1. PtPd2NiGe4 (Pm): RPBE mean density of states in a window of roughly ±0.2 eV centred on E_F 0.331 states/eV per atom